Q: What does Boltzmann equation in PET-MAD, on a structure that the potential relaxed and DFT didn't give for Sr7Pb3N2 (Pmna) (temperature: 300) (remark: without scattering by electrons; metallic, and in good metals electrons carry most of the heat; the lattice part leaves out scattering by electrons, so may be too high)?
A: The mean lattice thermal conductivity at 300 K by the Boltzmann equation in a learned potential is 1.17 W/(m K), the lattice thermal conductivity in its best direction at 300 K by the Boltzmann equation in a learned potential is 1.50 W/(m K), the lattice thermal conductivity in its worst direction at 300 K by the Boltzmann equation in a learned potential is 0.90 W/(m K), the ratio of the best direction's lattice thermal conductivity to the worst's at 300 K by the Boltzmann equation in a learned potential is 1.66, the mean lattice thermal conductivity with one isotope of each element at 300 K by the Boltzmann equation in a learned potential is 1.17 W/(m K) and the lattice thermal conductivity along a at 300 K by the Boltzmann equation in a learned potential is 1.50 W/(m K).

Q: What does Boltzmann equation in PET-MAD, on a structure that the potential relaxed and DFT didn't give for Y2Te3 (Fddd) (temperature: 300)?
A: The mean lattice thermal conductivity at 300 K by the Boltzmann equation in a learned potential is 2.33 W/(m K), the lattice thermal conductivity in its best direction at 300 K by the Boltzmann equation in a learned potential is 2.42 W/(m K), the lattice thermal conductivity in its worst direction at 300 K by the Boltzmann equation in a learned potential is 2.22 W/(m K), the ratio of the best direction's lattice thermal conductivity to the worst's at 300 K by the Boltzmann equation in a learned potential is 1.09, the mean lattice thermal conductivity with one isotope of each element at 300 K by the Boltzmann equation in a learned potential is 2.35 W/(m K) and the mean width of the phonons, as a share of their frequency, at 300 K by the Boltzmann equation in a learned potential is 1.13 %.